Formula, Space group, System, Functional, Remark, Isotropic ²³Na hyperfine coupling a [MHz], Axial ²³Na hyperfine coupling b (A∥ = a + 2b) [MHz]
α-quartz SiO2, P3_221, "defect pair of oxygen-site nitrogen and sodium in an interstitial position (N(O)–Na(i)), charge -1, spin 1/2, about C1 symmetry, nucleus: Na with 3 O at 2.25 to 2.27 Å and 1 N at 2.28 Å, part of the defect, 2.8 Å from the atom with the most spin", HSE06, this charge is never the stable one; the isotropic part lacks core polarization, 103, 8.05
MgO, Fm-3m, "defect pair of oxygen-site nitrogen and magnesium-site sodium (NO–NaMg), charge 0, spin 1, about C2v symmetry, nucleus: Na with 5 O at 2.15 to 2.22 Å and 1 N at 2.24 Å, part of the defect, 2.24 Å from the atom with the most spin", r2SCAN on HSE06 geometries, the isotropic part lacks core polarization, 0.14, 4.51